We ran PBE on HfNb2MoN4 in P2/m, no. 10 (biaxial ε∥ = +3%, (001) plane) and found that its D(E) averaged from about 0.2 eV below to about 0.2 eV above EF is 0.345 states/eV per atom.
When WTiGe2 in Pmm2, no. 25 ([001] axis strained uniaxially by -1.5%) is calculated with PBEsol, the D(E) averaged from about 0.2 eV below to about 0.2 eV above EF is 0.406 states/eV per atom, the mean carrier speed at the Fermi energy is 5.935 10⁵ m/s, the strain energy is 1.867 meV/atom and the longitudinal stress in uniaxial tension (+) or compression (−) is -2.628 GPa.
We ran PBEsol on LaNi2P2 in I4/mmm (+3.6% shear strain between [110] and [001]) and found that its D(E) averaged from about 0.2 eV below to about 0.2 eV above EF is 0.392 states/eV per atom.
We ran PBE on yttrium monosulfide in Fm-3m, no. 225 (in the unit cell of LaS) and found that its D(E) averaged from about 0.2 eV below to about 0.2 eV above EF is 0.606 states/eV per atom and its mean carrier speed at the Fermi energy is 6.837 10⁵ m/s.